First-principles data

Within RPBE, NbP (P-6m2) (remark: doubtful: it includes the strain energy of another functional's geometry) is found to have an E − E(I41md) of 8.85 meV atom⁻¹.